[DFT-HSE06] 4H-SiC [P6_3mc], cobalt replacing silicon, 4H polytype, charge -2, spin 3/2, on the hexagonal site of Si, about C3v symmetry, nucleus: C with 3 Si at 1.82 to 1.83 Å and 1 Co at 2.02 Å, 2.02 Å from the atom with the most spin, mean of 3 alike: ¹³C hyperfine A-tensor eigenvalue closest to zero = -2.43 MHz, middle principal component of the carbon-13 HFC tensor (ordered by magnitude) = -2.51 MHz, ¹³C hyperfine principal value A_zz (largest in magnitude) = 3.40 MHz, part of the ¹³C hyperfine constant a_iso due to core-electron spin polarization = -1.30 MHz